* dried non-crystalline SiO2 with strained, surface-exposed Si and free OH at an areal density of 1.4 nm⁻², C atom (in C6H16NSi; bonded to 3 H and C; one of 4 alike) of reacted SiH3(NiPr2) (split into C6H16NSi (on O) and H (on Si)), adsorption density 0.69 nm⁻²: PBEsol ΔSCF on r²SCAN+rVV10 geometries (remark: not checked against measurements; one small patch, and a learned potential made the glass; the surface is metastable, as it has a lower form; other products may be lower) C 1s CLS vs. the C site with 3 H and one C as bonded neighbors in gas-phase SiH3(NiPr2) -0.20 eV